DFT results

compound & method & remark & log10 of the first-order rate coefficient at the high-pressure limit, in s⁻¹, at 200 °C & log10 of the first-order rate coefficient at the high-pressure limit, in s⁻¹, at 300 °C & log10 of the first-order rate coefficient at the high-pressure limit, in s⁻¹, at 400 °C \\
\hline
gas-phase reaction SbH2(nPr) → SbH3 + propene & transition-state theory on CCSD(T)//PBE0-D3(BJ) & not checked against measurements & -12.8 & -8.1 & -4.8 \\
gas-phase reaction NbHF4 → NbF3 + HF & transition-state theory on PBE0-D3(BJ) & not checked against measurements; the products need a change of spin & -11.4 & -7.0 & -3.8 \\
gas-phase reaction B(OiPr)3 → B(OH)(OiPr)2 + propene & transition-state theory on ωB97M(2)//PBE0-D3(BJ) & not checked against measurements & -15.3 & -10.2 & -6.6 \\
gas-phase reaction Hf(NHMe)(NMe2)3 → HfH(NMe2)3 + HN=CH2 & transition-state theory on CCSD(T)//PBE0-D3(BJ) & not checked against measurements; the saddle lies below the separated products & -7.6 & -4.1 & -1.6 \\
gas-phase reaction TaEtF4 → TaHF4 + C2H4 & transition-state theory on ωB97M-V//PBE0-D3(BJ) & not checked against measurements & -3.4 & -0.6 & 1.4 \\
gas-phase reaction Si(NEt2)(OMe)3 → Si(NHEt)(OMe)3 + C2H4 & transition-state theory on PBE0-D3(BJ) & not checked against measurements & -18.4 & -12.9 & -9.0 \\
gas-phase reaction TeHEt → TeH2 + C2H4 & transition-state theory on ωB97M-V//PBE0-D3(BJ) & not checked against measurements; spin-contaminated & -9.5 & -5.3 & -2.3 \\
the gas-phase reaction SbH2(NEtMe) → SbH2(NHMe) + C2H4 & transition-state theory on CCSD(T)//PBE0-D3(BJ) & not checked against measurements & -15.7 & -10.6 & -7.1 \\